Simulation summary

At the r2SCAN meta-GGA level, intermetallic Co2Rh2Ir3 in C2/m shows a Fermi-level density of states g(EF) in the presence of SOC of 1.02 per eV per atom and a SOC-corrected cohesive energy of 5.55 eV per atom.

According to r2SCAN meta-GGA, intermetallic YPd3Pt2 in R-3m has a Fermi-level density of states g(EF) in the presence of SOC of 0.57 per eV per atom.

At the r2SCAN meta-GGA level, intermetallic Ni3Pt4 in R3 shows a Fermi-level density of states g(EF) in the presence of SOC of 0.99 per eV per atom and a SOC-corrected cohesive energy of 4.97 eV per atom.

At the r2SCAN meta-GGA level, Au3In3Sb in R-3 shows a Fermi-level density of states g(EF) in the presence of SOC of 0.36 per eV per atom.